Calculated properties

formula; space group; system; theory; lowest optical phonon at the zone centre (negative if imaginary) [cm⁻¹]
NiPd2Ta; P4/mmm; -; PET-OMat-S (machine-learned potential); 90.31
B11 TiAg; P4/nmm; +1.2% shear strain between [100] and [001]; r2SCAN; 91.81
CsH2Pt; Cmcm; using the FrPtH2 cell parameters; PET-MAD-S 1.6 (machine-learned potential); 46.58
PdSi2Ta2; Immm; -; HSE06; 76.21
Hf2HgTi; P4/mmm; -; r2SCAN; 73.00
Tl3BiS4; I4/mmm; -; r2SCAN; -91.28
AuScTe2; R3m; -; PBEsol; 48.96
F3HgIn; Pm-3m; -; vdW-DF-cx; -105.9